formula  symmetry  system  theory  result
Zn6Se5Te  P31m  (10-10) surface, 18.1 Å film  DFT (r2SCAN)  ionization potential 5.80 eV
hexagonal YCuAl  P-62m, No. 189  -  DFT (r2SCAN)  DOS near EF (about ±0.4 eV) 0.505 states/eV per atom